Calculated properties

Crystal	Symmetry	Case	Theory	Remark	Activation energy for Si-vacancy-mediated diffusion at equilibrium under Rh-rich conditions, referenced to the most stable site [eV]	Equilibrium activation energy for diffusion by the Si vacancy mechanism, relative to its most stable site (Si-rich limit) [eV]
RhSi	Pnma	dissolved Ir, rich limits set by the pure elements or spontaneous vacancies, ignoring other compounds	r2SCAN	this method missed its lab check; may not be converged with the cell's size; this route is in doubt	3.44	8.52